Q: What does B3LYP-D4/C-PCM with no outer waters give for the aqueous [GaCl6]³⁻ ion (octahedral, singlet)?
A: The highest harmonic vibrational frequency is 247 1/cm.

Task: estimate the B3LYP-D4/C-PCM with no outer waters result for aqueous [Fe(C2H3N3)(H2O)5]³⁺ (octahedral, sextet, ligand bound by 1 ring N, protonated at ring N; ligand, in any protonation state: 1,2,3-triazole).
Answer: highest harmonic vibrational frequency 3797 1/cm

Q: What does B3LYP-D4/C-PCM with no outer waters give for the aqueous [Fe(C3H6NO3)(H2O)4]²⁺ ion (octahedral, sextet, ligand bound by 1 alcohol O and 1 carboxyl O, protonated at amine N; ligand, in any protonation state: L-serinate)?
A: The highest harmonic vibrational frequency is 3814 1/cm.

Q: What does B3LYP-D4/C-PCM with no outer waters give for the aqueous species Cd(C2H4NO2)(H2O)4⁺ (octahedral, singlet, ligand bound by 1 amine N and 1 carboxyl O; ligand, in any protonation state: glycinate)?
A: The highest harmonic vibrational frequency is 3830 1/cm.